First-principles data

1. double perovskite Ba2LiReO6 [Fm-3m]: r2SCAN (remark: doubtful) hole mass (harmonic mean over directions) 2.233 m_e
2. PtCu [P$\bar{6}$m2, No. 187], (11$\bar{2}$0) face, 5.5 Å thick film: PW91 (remark: doubtful: it includes the strain energy of another functional's geometry) surface energy 2.08 J/m²